DFT results

SiH4/m-HfO2(001) (clean surface), non-dissociative adsorption, θ = 0.95 nm⁻²; RPA+rSE@PBEsol//r2SCAN+rVV10 (remark: not checked against measurements; the surface is metastable, as it has a lower form; at best metastable, as a reacted form is lower in r2SCAN+rVV10; a bond of the surface opens); adsorption energy (negative if bound): -1.49 eV
gaseous NbF4; PBE0-D3(BJ); μD: 0.00 D; HOMO energy (E_HOMO): -6.53 eV; theoretical HOMO–LUMO separation: 3.97 eV; zero-point energy (ZPE): 21.6 kJ mol⁻¹; Sm° (T = 298 K): 336 J/(mol K)
wurtzite ZnO in P63mc, N on O's site next to N on O's site, charge -1, spin 1/2, about Cs symmetry, nucleus: Zn with 2 N at 1.95 to 1.96 Å and 2 O at 2.01 Å, 1.95 Å from the atom with the most spin; r2SCAN on HSE06 geometries; quadrupole coupling constant of ⁶⁷Zn: 2.53 MHz; Voronoi spin population of the atom: 0.067 electrons
aqueous conversion of [NbO(O2)(OH)3(H2O)]²⁻ (distorted pentagonal bipyramidal, singlet, ligand bound by 2 O) to [Nb(O2)(OH)5]²⁻ (pentagonal bipyramidal, singlet, ligand bound by 2 O), balanced by liquid water; ligand, in any protonation state: peroxide; PBE0-D3(BJ)/SMD//B3LYP-D4 with no outer waters (remark: not checked against measurements); standard free energy change ΔG° at 25 °C: 4.1 kJ mol⁻¹